DFT results

- monoclinic HfO2 (space group P21/c), Fe on Hf's site, charge -1, spin 5/2, about C1 symmetry, nucleus: O with 1 Fe at 1.97 Å and 2 Hf at 2.05 to 2.11 Å, 1.97 Å from the atom with the most spin: HSE06 hybrid DFT principal ¹⁷O hyperfine value (smallest in size) -9.69 MHz, principal ¹⁷O hyperfine value (middle in size) -12.4 MHz, principal ¹⁷O hyperfine value (largest in size) -18.4 MHz, core-polarization part of the isotropic ¹⁷O hyperfine coupling 3.59 MHz
- the reaction cyclo[CH2CH2CH2CH2CH2CH2]* → cyclo[CH2CH2CH2CH2CH2CH]* + H* on Ru(10-15): r²SCAN+rVV10//rev-vdW-DF2 (remark: not checked against measurements) reaction energy (each species adsorbed separately) -0.45 eV